First-principles data

tetragonal (P42/nmc) HfO2 with Tm on 6.25% of the cation sites and compensating vacancies on 1.56% of the O sites, stress-free, one quasi-random Hf30Tm2O63 cell by r2SCAN+rVV10 -> effective coordination number of Tm 7.7, mean bond length of Tm 2.298 Å, effective coordination number of Hf 6.7, mean bond length of Hf 2.142 Å, effective coordination number of O 3.4, mean bond length of O 2.150 Å